Crystal, Symmetry, Case, Method, Result
HfxSn1−xO2 (x = 0.75), P2_1/c, disordered solid solution, r²SCAN, mixing energy 34.9 meV/atom; interaction parameter Ω 0.559 eV per shared site; mass density 9.31 g/cm3; (V − V_Vegard)/V_Vegard -0.2 %
LuNixMn1−xO3 (x = 0.25), P2_1/c, disordered solid solution, r2SCAN+U, mixing energy -32.5 meV/atom; interaction parameter Ω -0.867 eV per shared site; spin magnetisation per atom 0.65 μB/atom; mass density 8.61 g/cm3; (V − V_Vegard)/V_Vegard -0.7 %
ZrxTi1−xTe2 (x = 0.762), P-3m1, disordered solid solution, r2SCAN+rVV10, mixing energy 9.5 meV/atom; interaction parameter Ω 0.157 eV per shared site; mass density 6.19 g/cm3; (V − V_Vegard)/V_Vegard 0.0 %
GaP1−xAsx (x = 0.5), P6_3mc, disordered solid solution, r²SCAN, mixing energy 5.9 meV/atom; interaction parameter Ω 0.047 eV per shared site; mass density 4.75 g/cm3; (V − V_Vegard)/V_Vegard -0.1 %